First-principles data

We ran HSE06 on r²SCAN geometries on an O atom (bonded to 1 In, 1 Ga and 1 Zn at 1.87 to 2.07 Å) in amorphous InGaZnO4 of low density (5.24 g/cm³) (defect-free, quenched sample 1) (remark: such values missed their lab check; a learned potential made the glass; the sign means little, as η is near 1) and found that its quadrupole coupling C_Q of ¹⁷O is -4.62 MHz.